DFT results

formula  symmetry  case  method  remark  result
α-Al2O3  R-3c, No. 167  substitutional Ca on the Al site (Ca_Al), charge state +2, total spin 3/2, approximate point group C3  HSE06 hybrid DFT  the ground state is unsure  net spin on all the Al atoms -0.04 electrons; net spin on all the Ca atoms 0.04 electrons; net spin on all the O atoms 3.00 electrons
sinoite (N2OSi2)  -  Al-Al pair (Al_Si–Al_Si), charge state -1, total spin 1/2, approximate point group C1  DD-PBE0 on HSE06 geometries  -  net spin on all the Al atoms 0.00 electrons; net spin on all the N atoms 0.94 electrons; net spin on all the O atoms 0.05 electrons; net spin on all the Si atoms 0.01 electrons
wurtzite AlN  P6_3mc, No. 186  vacancy-Ga pair (V_N–Ga_Al), charge state 0, total spin 1/2, approximate point group C1  r²SCAN on HSE06 geometries  -  net spin on all the Al atoms 0.41 electrons; net spin on all the Ga atoms 0.27 electrons; net spin on all the N atoms 0.32 electrons